With r²SCAN-D4/SMD//B3LYP-D4 with no outer waters, we obtain for the aqueous conversion of [Y(OH)4(H2O)2]⁻ (distorted octahedral, singlet) to [Y(OH)4(H2O)]⁻ (trigonal bipyramidal, singlet) (water gained or lost referenced to the liquid) (remark: not checked against measurements) a ΔG° at 25 °C of -5.6 kJ mol⁻¹.

With PBE0-D3(BJ)/SMD//B3LYP-D4 with no outer waters, we obtain for the reaction [InF3(OH)(H2O)2]⁻ (octahedral, singlet) → [InF3(OH)(H2O)]⁻ (trigonal bipyramidal, singlet) in water (water gained or lost referenced to the liquid) (remark: not checked against measurements) a ΔG° at 25 °C of -0.8 kJ mol⁻¹.

Calculations on the aqueous conversion of [Zn(C7H6N2)(OH)(H2O)2]⁺ (tetrahedral, singlet, ligand bound by 1 ring N, protonated at ring N) to [Zn(C7H6N2)(OH)(H2O)3]⁺ (trigonal bipyramidal, singlet, ligand bound by 1 ring N, protonated at ring N) (balanced by liquid water; ligand, in any protonation state: benzimidazole) with PBE0-D3(BJ)/SMD//B3LYP-D4 with no outer waters (remark: not checked against measurements) yield a ΔG° at 25 °C of 7.9 kJ mol⁻¹.

With r²SCAN-D4/SMD//B3LYP-D4 with no outer waters, we obtain for the aqueous conversion of [CoF5(H2O)]²⁻ (octahedral, singlet) to [CoF5(H2O)]²⁻ (octahedral, quintet) (remark: not checked against measurements; a species may have a lower form) a ΔG° at 25 °C of -18.1 kJ mol⁻¹.

With r²SCAN-D4/SMD//B3LYP-D4 with no outer waters, we obtain for the aqueous conversion of [Ru(C4H4O6)(H2O)3] (octahedral, singlet, ligand bound by 1 alcohol OH and 2 carboxyl O, protonated at alcohol O and coordinated alcohol O) to [Ru(C4H4O6)(H2O)5] (octahedral, singlet, ligand bound by 1 carboxyl O, protonated at alcohol O ×2) (balanced by liquid water; ligand, in any protonation state: L-tartrate) (remark: not checked against measurements) a ΔG° at 25 °C of 5.4 kJ mol⁻¹.

With PBE0-D3(BJ)/SMD//B3LYP-D4 with no outer waters, we obtain for the aqueous conversion of [Mg(C6H5O7)(H2O)3]⁻ (octahedral, singlet, ligand bound by 1 alcohol OH and 2 carboxyl O, protonated at coordinated alcohol O) to [Mg(C6H5O7)(H2O)4]⁻ (octahedral, singlet, ligand bound by 1 alcohol OH and 1 carboxyl O, protonated at coordinated alcohol O) (balanced by liquid water; ligand, in any protonation state: citrate) (remark: not checked against measurements) a ΔG° at 25 °C of 20.9 kJ mol⁻¹.

With ωB97M-V/SMD//B3LYP-D4 with 12 explicit outer waters and a learned potential's vibrations, we obtain for the aqueous conversion of [Bi(HO2)(OH)(H2O)3]⁺ (square pyramidal, singlet, ligand bound by 1 O, protonated at O) to [Bi(HO2)(OH)(H2O)5]⁺ (pentagonal bipyramidal, singlet, ligand bound by 1 O, protonated at O) (balanced by liquid water; ligand, in any protonation state: peroxide) (remark: not checked against measurements; unsure by about 10 kJ/mol) a ΔG° at 25 °C of 4.0 kJ mol⁻¹.

Calculations on the aqueous conversion of [Sc(C2H6O7P2)(H2O)5]⁺ (capped trigonal prismatic, singlet, ligand bound by 2 phosphoryl O, protonated at alcohol O and phosphoryl O ×2) to [Sc(C2H6O7P2)(H2O)6]⁺ (square antiprismatic, singlet, ligand bound by 2 phosphoryl O, protonated at alcohol O and phosphoryl O ×2) (balanced by liquid water; ligand, in any protonation state: 1-hydroxyethane-1,1-diphosphonate) with ωB97M-V/SMD//B3LYP-D4 with no outer waters (remark: not checked against measurements) yield a ΔG° at 25 °C of 5.0 kJ mol⁻¹.